{"formula": "clean Ru(0001)", "case": "N atom (in C5H16NSi2; bonded to H and 2 Si, and to Ru of the surface) of reacted SiMe3(NHSiMe3) (split into C5H16NSi2 (on Ru) and CH3 (on Ru)), adsorbate coverage of 0.99 per nm²", "xc": "PBEsol ΔSCF on r²SCAN+rVV10 geometries", "remark": "not checked against measurements; other products may be lower", "core-level N 1s binding-energy shift (relative to N bonded to H and 2 Si in gaseous SiMe3(NHSiMe3), after adding the adsorbate-free surface's work function) [eV]": 0.01}
{"formula": "gas-phase dissociation Ge(dmamp)2 → Ge(dmamp) + dmamp", "case": "dmamp: 1-dimethylamino-2-methyl-2-propoxo", "xc": "PBE0-D3(BJ)//ωB97X-D3(BJ)", "remark": "not checked against measurements", "ΔE_diss(0 K) [eV]": 3.84}
{"formula": "cubic calcium fluoride", "case": "Oᵢ defect, under the most favourable growth conditions for the dopant, Δμ_O = -1.1 eV relative to the elemental phase", "xc": "r²SCAN with HSE06 band edges", "remark": "a lower state may be missing; the guest may have taken a host atom's site; not checked against measurements", "E_f(q = -1, E_F = E_VBM) [eV]": 8.12, "E_f(q = -2, E_F = E_VBM) [eV]": 13.18, "E_form (E_F at midgap) [eV]": 3.40}
{"formula": "W-doped monoclinic Hf₀.₅Zr₀.₅O₂ (P21/c) with 12.5% of cation sites doped and charge-compensating cation vacancies on 6.25% of cation sites", "case": "σ = 0, single SQS configuration, Zr₁₄Hf₁₂W₄O₆₄", "xc": "r²SCAN", "remark": "not checked against measurements; the polar phase is strongly distorted", "ΔE vs. Pca2_1 [meV per formula unit]": -56.8}